DFT results

formula & space group & system & method & remark & result \\
\hline
β-Si3N4 & P63/m & titanium–carbon defect pair (Ti_Si–C_Si), lowest formation energy configuration for each q & hybrid DFT (HSE06) & the supercell may bias an open shell's anisotropy; not checked against measurements & change in defect formation energy at -1.5% volumetric strain under hydrostatic deformation, charge state +1, Fermi level at the VBM 43 meV; change in defect formation energy at +1.5% volumetric strain under hydrostatic deformation, charge state +1, Fermi level at the VBM -53 meV; formation energy at -2% (001) biaxial strain relative to the unstrained crystal, charge state +1, Fermi level at the valence band maximum 208 meV; formation energy at +2% (001) biaxial strain relative to the unstrained crystal, charge state +1, Fermi level at the valence band maximum -392 meV; change in defect formation energy at -1% strain under uniaxial stress along [100] for charge state +1, most favorable orientation, Fermi level at the VBM -88 meV; change in defect formation energy at +1% strain under uniaxial stress along [100] for charge state +1, most favorable orientation, Fermi level at the VBM -155 meV \\
α-Al2O3 & R-3c & interstitial C, in its lowest form at each charge & hybrid DFT (HSE06) & a doubtful state; not checked against measurements & change in defect formation energy at -1.5% volumetric strain under hydrostatic deformation, charge state -2, Fermi level at the VBM 365 meV; change in defect formation energy at +1.5% volumetric strain under hydrostatic deformation, charge state -2, Fermi level at the VBM -366 meV; formation energy at -2% (001) biaxial strain relative to the unstrained crystal, charge state -2, Fermi level at the valence band maximum 833 meV; formation energy at +2% (001) biaxial strain relative to the unstrained crystal, charge state -2, Fermi level at the valence band maximum -1295 meV; change in defect formation energy at -1% strain under uniaxial stress along [100] for charge state -2, most favorable orientation, Fermi level at the VBM 126 meV; change in defect formation energy at +1% strain under uniaxial stress along [100] for charge state -2, most favorable orientation, Fermi level at the VBM -256 meV \\
β-Ga2O3 & - & sulfur–beryllium defect pair (S_O–Be_Ga), lowest formation energy configuration for each q & hybrid DFT (HSE06) & not checked against measurements & change in defect formation energy at -1.5% volumetric strain under hydrostatic deformation, charge state +3, Fermi level at the VBM 177 meV; change in defect formation energy at +1.5% volumetric strain under hydrostatic deformation, charge state +3, Fermi level at the VBM -187 meV; formation energy at -2% (001) biaxial strain relative to the unstrained crystal, charge state +3, Fermi level at the valence band maximum -94 meV; formation energy at +2% (001) biaxial strain relative to the unstrained crystal, charge state +3, Fermi level at the valence band maximum 330 meV; formation energy change ΔE_form at the VBM for defect charge +3 (uniaxial stress ∥ [100], -1% strain) -110 meV; formation energy change ΔE_form at the VBM for defect charge +3 (uniaxial stress ∥ [100], +1% strain) 111 meV \\
w-AlN & - & nitrogen–scandium defect pair (N_i–Sc_Al), lowest formation energy configuration for each q & hybrid DFT (HSE06) & not checked against measurements & change in defect formation energy at -1.5% volumetric strain under hydrostatic deformation, charge state +1, Fermi level at the VBM 354 meV; change in defect formation energy at +1.5% volumetric strain under hydrostatic deformation, charge state +1, Fermi level at the VBM -344 meV; formation energy at -2% (001) biaxial strain relative to the unstrained crystal, charge state +1, Fermi level at the valence band maximum 819 meV; formation energy at +2% (001) biaxial strain relative to the unstrained crystal, charge state +1, Fermi level at the valence band maximum -770 meV; change in defect formation energy at -1% strain under uniaxial stress along [100] for charge state +1, most favorable orientation, Fermi level at the VBM 65 meV; change in defect formation energy at +1% strain under uniaxial stress along [100] for charge state +1, most favorable orientation, Fermi level at the VBM -174 meV \\
3C-SiC & F-43m & scandium atom occupying a silicon lattice site, lowest formation energy configuration for each q & hybrid DFT (HSE06) & not checked against measurements & change in defect formation energy at -1.5% volumetric strain under hydrostatic deformation, charge state -1, Fermi level at the VBM 222 meV; change in defect formation energy at +1.5% volumetric strain under hydrostatic deformation, charge state -1, Fermi level at the VBM -218 meV; E_f(ε) − E_f(0) for charge state q = -1 with EF at the VBM, biaxial strain ε = -2% in the (001) plane, most favorable orientation 280 meV; E_f(ε) − E_f(0) for charge state q = -1 with EF at the VBM, biaxial strain ε = +2% in the (001) plane, most favorable orientation -562 meV; change in defect formation energy at -1% strain under uniaxial stress along [110] for charge state -1, most favorable orientation, Fermi level at the VBM 29 meV; change in defect formation energy at +1% strain under uniaxial stress along [110] for charge state -1, most favorable orientation, Fermi level at the VBM -148 meV \\
m-HfO2 & - & hydrogen–indium defect pair (H_i–In_Hf), lowest formation energy configuration for each q & hybrid DFT (HSE06) & the pair may not be bound; not checked against measurements & change in defect formation energy at -1.5% volumetric strain under hydrostatic deformation, charge state -2, Fermi level at the VBM 173 meV; change in defect formation energy at +1.5% volumetric strain under hydrostatic deformation, charge state -2, Fermi level at the VBM -132 meV; formation energy at +2% (001) biaxial strain relative to the unstrained crystal, charge state -2, Fermi level at the valence band maximum -335 meV; formation energy change ΔE_form at the VBM for defect charge -2 (uniaxial stress ∥ [100], -1% strain) 154 meV; formation energy change ΔE_form at the VBM for defect charge -2 (uniaxial stress ∥ [100], +1% strain) -148 meV \\
cubic Y2O3 & - & silicon–calcium defect pair (Si_Y–Ca_Y), lowest formation energy configuration for each q & hybrid DFT (HSE06) & the pair may not be bound; not checked against measurements & change in defect formation energy at -1.5% volumetric strain under hydrostatic deformation, charge state -2, Fermi level at the VBM 51 meV; change in defect formation energy at +1.5% volumetric strain under hydrostatic deformation, charge state -2, Fermi level at the VBM -64 meV; E_f(ε) − E_f(0) for charge state q = -2 with EF at the VBM, biaxial strain ε = -2% in the (001) plane, most favorable orientation -42 meV; E_f(ε) − E_f(0) for charge state q = -2 with EF at the VBM, biaxial strain ε = +2% in the (001) plane, most favorable orientation -262 meV; change in defect formation energy at -1% strain under uniaxial stress along [110] for charge state -2, most favorable orientation, Fermi level at the VBM -76 meV; change in defect formation energy at +1% strain under uniaxial stress along [110] for charge state -2, most favorable orientation, Fermi level at the VBM -106 meV \\
diamond-cubic Ge & Fd-3m & hydrogen–vacancy defect pair (H_i–Vac_Ge), lowest formation energy configuration for each q & hybrid DFT (HSE06) & - & formation energy change ΔE_form of the defect in charge state 0 for a -1.5% hydrostatic change in cell volume -73 meV; formation energy change ΔE_form of the defect in charge state 0 for a +1.5% hydrostatic change in cell volume 54 meV; change in defect formation energy at -2% biaxial strain in the (001) plane, most favorable orientation, charge state 0 -364 meV; change in defect formation energy at +2% biaxial strain in the (001) plane, most favorable orientation, charge state 0 -28 meV; formation energy at -1% strain under [110] uniaxial stress relative to the unstrained crystal, charge state 0, energetically most favourable orientation -152 meV; formation energy at +1% strain under [110] uniaxial stress relative to the unstrained crystal, charge state 0, energetically most favourable orientation -19 meV \\
monoclinic ZrO2 & P21/c & F on O's site next to Y on Zr's site, in its lowest form at each charge & hybrid DFT (HSE06) & not checked against measurements & formation energy change ΔE_form of the defect in charge state 0 for a -1.5% hydrostatic change in cell volume 116 meV; formation energy change ΔE_form of the defect in charge state 0 for a +1.5% hydrostatic change in cell volume -120 meV; change in defect formation energy at -2% biaxial strain in the (001) plane for charge state 0 181 meV; change in defect formation energy at +2% biaxial strain in the (001) plane for charge state 0 -192 meV; strain-induced shift in formation energy for charge state q = 0, uniaxial stress along [100], ε = -1% 39 meV; strain-induced shift in formation energy for charge state q = 0, uniaxial stress along [100], ε = +1% -43 meV \\
diamond cubic Si & - & silicon–gold defect pair (Si_i–Au_Si), lowest formation energy configuration for each q & hybrid DFT (HSE06) & - & change in defect formation energy at -1.5% volumetric strain under hydrostatic deformation, charge state -1, Fermi level at the VBM 136 meV; change in defect formation energy at +1.5% volumetric strain under hydrostatic deformation, charge state -1, Fermi level at the VBM -133 meV; E_f(ε) − E_f(0) for charge state q = -1 with EF at the VBM, biaxial strain ε = -2% in the (001) plane, most favorable orientation 103 meV; change in defect formation energy at -1% strain under uniaxial stress along [110] for charge state -1, most favorable orientation, Fermi level at the VBM -64 meV \\
ZrHfO4 & Pc & vacancy–yttrium defect pair (Vac_O–Y_Zr), chemically ordered alloy, most stable configuration at every charge state & hybrid DFT (HSE06) & the supercell may bias an open shell's anisotropy; not checked against measurements & formation energy change ΔE_form of the defect in charge state 0 for a -1.5% hydrostatic change in cell volume 75 meV; formation energy change ΔE_form of the defect in charge state 0 for a +1.5% hydrostatic change in cell volume -77 meV; change in defect formation energy at -2% biaxial strain in the (001) plane for charge state 0 67 meV; change in defect formation energy at +2% biaxial strain in the (001) plane for charge state 0 -91 meV; strain-induced shift in formation energy for charge state q = 0, uniaxial stress along [100], ε = -1% 8 meV; strain-induced shift in formation energy for charge state q = 0, uniaxial stress along [100], ε = +1% -9 meV \\
wurtzite GaN & P63mc & cadmium–calcium defect pair (Cd_Ga–Ca_Ga), lowest formation energy configuration for each q & hybrid DFT (HSE06) & the spin is unsure; not checked against measurements & formation energy change ΔE_form of the defect in charge state 0 for a -1.5% hydrostatic change in cell volume 372 meV; formation energy change ΔE_form of the defect in charge state 0 for a +1.5% hydrostatic change in cell volume -366 meV; change in defect formation energy at -2% biaxial strain in the (001) plane for charge state 0 861 meV; change in defect formation energy at +2% biaxial strain in the (001) plane for charge state 0 -936 meV; formation energy at -1% strain under [100] uniaxial stress relative to the unstrained crystal, charge state 0, energetically most favourable orientation 146 meV; formation energy at +1% strain under [100] uniaxial stress relative to the unstrained crystal, charge state 0, energetically most favourable orientation -162 meV \\
zinc-blende GaP & F-43m & Cd on Ga's site next to Mg on Ga's site, in its lowest form at each charge & hybrid DFT (HSE06) & the pair may not be bound; not checked against measurements & change in defect formation energy at -1.5% volumetric strain under hydrostatic deformation, charge state -2, Fermi level at the VBM 137 meV; change in defect formation energy at +1.5% volumetric strain under hydrostatic deformation, charge state -2, Fermi level at the VBM -136 meV; E_f(ε) − E_f(0) for charge state q = -2 with EF at the VBM, biaxial strain ε = -2% in the (001) plane, most favorable orientation 1 meV; E_f(ε) − E_f(0) for charge state q = -2 with EF at the VBM, biaxial strain ε = +2% in the (001) plane, most favorable orientation -510 meV; change in defect formation energy at -1% strain under uniaxial stress along [110] for charge state -2, most favorable orientation, Fermi level at the VBM -84 meV; change in defect formation energy at +1% strain under uniaxial stress along [110] for charge state -2, most favorable orientation, Fermi level at the VBM -124 meV \\
rutile GeO2 & - & vacancy–aluminum defect pair (Vac_O–Al_Ge), lowest formation energy configuration for each q & hybrid DFT (HSE06) & not checked against measurements & change in defect formation energy at -1.5% volumetric strain under hydrostatic deformation, charge state -1, Fermi level at the VBM 37 meV; change in defect formation energy at +1.5% volumetric strain under hydrostatic deformation, charge state -1, Fermi level at the VBM -51 meV; formation energy at -2% (001) biaxial strain relative to the unstrained crystal, charge state -1, Fermi level at the valence band maximum 238 meV; formation energy at +2% (001) biaxial strain relative to the unstrained crystal, charge state -1, Fermi level at the valence band maximum -284 meV; formation energy change ΔE_form at the VBM for defect charge -1 (uniaxial stress ∥ [100], -1% strain) 42 meV; formation energy change ΔE_form at the VBM for defect charge -1 (uniaxial stress ∥ [100], +1% strain) -32 meV \\
bixbyite In2O3 & Ia-3 & Mg on In's site next to Sn on In's site, in its lowest form at each charge & hybrid DFT (HSE06) & the supercell may bias an open shell's anisotropy; not checked against measurements & change in defect formation energy at -1.5% volumetric strain under hydrostatic deformation, charge state +1, Fermi level at the VBM -100 meV; change in defect formation energy at +1.5% volumetric strain under hydrostatic deformation, charge state +1, Fermi level at the VBM 88 meV; E_f(ε) − E_f(0) for charge state q = +1 with EF at the VBM, biaxial strain ε = -2% in the (001) plane, most favorable orientation -220 meV; E_f(ε) − E_f(0) for charge state q = +1 with EF at the VBM, biaxial strain ε = +2% in the (001) plane, most favorable orientation 102 meV; change in defect formation energy at -1% strain under uniaxial stress along [110] for charge state +1, most favorable orientation, Fermi level at the VBM -65 meV; change in defect formation energy at +1% strain under uniaxial stress along [110] for charge state +1, most favorable orientation, Fermi level at the VBM -4 meV \\
zincblende GaAs & - & technetium atom occupying a gallium lattice site, lowest formation energy configuration for each q & hybrid DFT (HSE06) & a doubtful electronic state & change in defect formation energy at -1.5% volumetric strain under hydrostatic deformation, charge state +1, Fermi level at the VBM 2 meV; change in defect formation energy at +1.5% volumetric strain under hydrostatic deformation, charge state +1, Fermi level at the VBM -1 meV; formation energy at -2% (001) biaxial strain relative to the unstrained crystal, charge state +1, Fermi level at the valence band maximum 59 meV; formation energy at +2% (001) biaxial strain relative to the unstrained crystal, charge state +1, Fermi level at the valence band maximum 124 meV; formation energy change ΔE_form at the VBM for defect charge +1 (uniaxial stress ∥ [110], -1% strain) 55 meV; formation energy change ΔE_form at the VBM for defect charge +1 (uniaxial stress ∥ [110], +1% strain) 35 meV \\
cubic BAs & - & silicon–silicon defect pair (Si_B–Si_B), lowest formation energy configuration for each q & hybrid DFT (HSE06) & the pair may not be bound; not checked against measurements & change in defect formation energy at -1.5% volumetric strain under hydrostatic deformation, charge state +2, Fermi level at the VBM 390 meV; change in defect formation energy at +1.5% volumetric strain under hydrostatic deformation, charge state +2, Fermi level at the VBM -378 meV; E_f(ε) − E_f(0) for charge state q = +2 with EF at the VBM, biaxial strain ε = -2% in the (001) plane, most favorable orientation 998 meV; E_f(ε) − E_f(0) for charge state q = +2 with EF at the VBM, biaxial strain ε = +2% in the (001) plane, most favorable orientation -383 meV; change in defect formation energy at -1% strain under uniaxial stress along [110] for charge state +2, most favorable orientation, Fermi level at the VBM 320 meV; change in defect formation energy at +1% strain under uniaxial stress along [110] for charge state +2, most favorable orientation, Fermi level at the VBM -99 meV \\
zinc-blende CdTe & F-43m & Na on Cd's site, in its lowest form at each charge & hybrid DFT (HSE06) & not checked against measurements & change in defect formation energy at -1.5% volumetric strain under hydrostatic deformation, charge state -1, Fermi level at the VBM 27 meV; change in defect formation energy at +1.5% volumetric strain under hydrostatic deformation, charge state -1, Fermi level at the VBM -30 meV; formation energy at -2% (001) biaxial strain relative to the unstrained crystal, charge state -1, Fermi level at the valence band maximum -39 meV; formation energy at +2% (001) biaxial strain relative to the unstrained crystal, charge state -1, Fermi level at the valence band maximum -128 meV; formation energy change ΔE_form at the VBM for defect charge -1 (uniaxial stress ∥ [110], -1% strain) -35 meV; formation energy change ΔE_form at the VBM for defect charge -1 (uniaxial stress ∥ [110], +1% strain) -32 meV \\
zincblende InP & - & tin–carbon defect pair (Sn_In–C_P), lowest formation energy configuration for each q & hybrid DFT (HSE06) & - & formation energy change ΔE_form of the defect in charge state 0 for a -1.5% hydrostatic change in cell volume -156 meV; formation energy change ΔE_form of the defect in charge state 0 for a +1.5% hydrostatic change in cell volume 150 meV; change in defect formation energy at -2% biaxial strain in the (001) plane, most favorable orientation, charge state 0 -190 meV; change in defect formation energy at +2% biaxial strain in the (001) plane, most favorable orientation, charge state 0 188 meV; formation energy at -1% strain under [110] uniaxial stress relative to the unstrained crystal, charge state 0, energetically most favourable orientation -49 meV; formation energy at +1% strain under [110] uniaxial stress relative to the unstrained crystal, charge state 0, energetically most favourable orientation 44 meV \\
ZrSiO4 & I41/amd & N on O's site next to Y on Zr's site, in its lowest form at each charge & hybrid DFT (HSE06) & the pair may not be bound; the supercell may bias an open shell's anisotropy; not checked against measurements & change in defect formation energy at -1.5% volumetric strain under hydrostatic deformation, charge state -1, Fermi level at the VBM 237 meV; change in defect formation energy at +1.5% volumetric strain under hydrostatic deformation, charge state -1, Fermi level at the VBM -234 meV; formation energy at -2% (001) biaxial strain relative to the unstrained crystal, charge state -1, Fermi level at the valence band maximum 425 meV; formation energy at +2% (001) biaxial strain relative to the unstrained crystal, charge state -1, Fermi level at the valence band maximum -378 meV; change in defect formation energy at -1% strain under uniaxial stress along [100] for charge state -1, most favorable orientation, Fermi level at the VBM 75 meV; change in defect formation energy at +1% strain under uniaxial stress along [100] for charge state -1, most favorable orientation, Fermi level at the VBM -116 meV \\
periclase (MgO) & - & gallium–fluorine defect pair (Ga_Mg–F_O), lowest formation energy configuration for each q & hybrid DFT (HSE06) & the pair may not be bound; not checked against measurements & change in defect formation energy at -1.5% volumetric strain under hydrostatic deformation, charge state +2, Fermi level at the VBM 60 meV; change in defect formation energy at +1.5% volumetric strain under hydrostatic deformation, charge state +2, Fermi level at the VBM -60 meV; E_f(ε) − E_f(0) for charge state q = +2 with EF at the VBM, biaxial strain ε = -2% in the (001) plane, most favorable orientation 150 meV; E_f(ε) − E_f(0) for charge state q = +2 with EF at the VBM, biaxial strain ε = +2% in the (001) plane, most favorable orientation -89 meV; change in defect formation energy at -1% strain under uniaxial stress along [110] for charge state +2, most favorable orientation, Fermi level at the VBM 78 meV; change in defect formation energy at +1% strain under uniaxial stress along [110] for charge state +2, most favorable orientation, Fermi level at the VBM 58 meV \\
zircon-type HfSiO4 & - & nitrogen–fluorine defect pair (N_O–F_O), lowest formation energy configuration for each q & hybrid DFT (HSE06) & the supercell may bias an open shell's anisotropy; not checked against measurements & change in defect formation energy at -1.5% volumetric strain under hydrostatic deformation, charge state +1, Fermi level at the VBM 85 meV; change in defect formation energy at +1.5% volumetric strain under hydrostatic deformation, charge state +1, Fermi level at the VBM -83 meV; formation energy at -2% (001) biaxial strain relative to the unstrained crystal, charge state +1, Fermi level at the valence band maximum 146 meV; formation energy at +2% (001) biaxial strain relative to the unstrained crystal, charge state +1, Fermi level at the valence band maximum -123 meV; change in defect formation energy at -1% strain under uniaxial stress along [100] for charge state +1, most favorable orientation, Fermi level at the VBM -27 meV; change in defect formation energy at +1% strain under uniaxial stress along [100] for charge state +1, most favorable orientation, Fermi level at the VBM -93 meV \\
anatase TiO2 & I41/amd & Mg on Ti's site next to Y on Ti's site, in its lowest form at each charge & hybrid DFT (HSE06) & not checked against measurements & change in defect formation energy at -1.5% volumetric strain under hydrostatic deformation, charge state -1, Fermi level at the VBM 391 meV; formation energy at -2% (001) biaxial strain relative to the unstrained crystal, charge state -1, Fermi level at the valence band maximum 319 meV; change in defect formation energy at -1% strain under uniaxial stress along [100] for charge state -1, most favorable orientation, Fermi level at the VBM 63 meV \\
rhombohedral LaAlO3 & R-3c & Si on Al's site next to a vacancy of O, in its lowest form at each charge & hybrid DFT (HSE06) & rough, as the host's stress is far from linear; not checked against measurements & change in defect formation energy at -1.5% volumetric strain under hydrostatic deformation, charge state +1, Fermi level at the VBM -97 meV; change in defect formation energy at +1.5% volumetric strain under hydrostatic deformation, charge state +1, Fermi level at the VBM 87 meV; formation energy at +2% (001) biaxial strain relative to the unstrained crystal, charge state +1, Fermi level at the valence band maximum 260 meV; change in defect formation energy at -1% strain under uniaxial stress along [100] for charge state +1, most favorable orientation, Fermi level at the VBM 42 meV; change in defect formation energy at +1% strain under uniaxial stress along [100] for charge state +1, most favorable orientation, Fermi level at the VBM 46 meV \\
sinoite (Si2N2O) & - & boron–aluminum defect pair (B_Si–Al_Si), lowest formation energy configuration for each q & hybrid DFT (HSE06) & the supercell may bias an open shell's anisotropy; not checked against measurements & formation energy change ΔE_form of the defect in charge state 0 for a -1.5% hydrostatic change in cell volume -28 meV; formation energy change ΔE_form of the defect in charge state 0 for a +1.5% hydrostatic change in cell volume 26 meV; change in defect formation energy at -2% biaxial strain in the (001) plane for charge state 0 -128 meV; change in defect formation energy at +2% biaxial strain in the (001) plane for charge state 0 92 meV; strain-induced shift in formation energy for charge state q = 0, uniaxial stress along [100], ε = -1% -23 meV; strain-induced shift in formation energy for charge state q = 0, uniaxial stress along [100], ε = +1% 13 meV \\
BN & F-43m & Be on B's site next to Mg on B's site, in its lowest form at each charge & hybrid DFT (HSE06) & the pair may not be bound; not checked against measurements & change in defect formation energy at -1.5% volumetric strain under hydrostatic deformation, charge state -2, Fermi level at the VBM 507 meV; change in defect formation energy at +1.5% volumetric strain under hydrostatic deformation, charge state -2, Fermi level at the VBM -501 meV; E_f(ε) − E_f(0) for charge state q = -2 with EF at the VBM, biaxial strain ε = -2% in the (001) plane, most favorable orientation 743 meV; E_f(ε) − E_f(0) for charge state q = -2 with EF at the VBM, biaxial strain ε = +2% in the (001) plane, most favorable orientation -1468 meV; change in defect formation energy at -1% strain under uniaxial stress along [110] for charge state -2, most favorable orientation, Fermi level at the VBM 114 meV; change in defect formation energy at +1% strain under uniaxial stress along [110] for charge state -2, most favorable orientation, Fermi level at the VBM -381 meV \\